DFT results

compound, system, method, remark, result
bare monoclinic-phase HfO2 (-111) substrate, "C atom (in C6H18N3Zr; bonded to 3 H and N; one of 6 alike) of the adsorbed product of the step Zr(NMe2)4 → Zr(NMe2)3* + NMe2*, surface coverage 0.76 nm⁻²", r²SCAN on r²SCAN+rVV10 geometries, the product may have lower forms, "ground-state Bader charge of C 0.29 e; final-state Bader charge of C, including the core-hole charge -0.80 e; Bader electron gain ΔN of the adsorbate in response to core ionization (overestimates the transferred charge) 0.17; initial-state C 1s CLS range over like atoms (max − min) 0.40 eV"
surface-hydroxylated (0001) α-Al2O3 (areal density of bridging OH = 15.3 nm⁻²), "C atom (in C5O5W; bonded to O and W; C-O 1.15 Å, C-W 1.96 Å) of the adsorbed product of the step W(CO)6 → W(CO)5* + CO, surface coverage 0.73 nm⁻²", r²SCAN on r²SCAN+rVV10 geometries, the product may have lower forms, "ground-state Bader charge of C 0.82 e; final-state Bader charge of C, including the core-hole charge 0.22 e; Bader electron gain ΔN of the adsorbate in response to core ionization (overestimates the transferred charge) 0.14"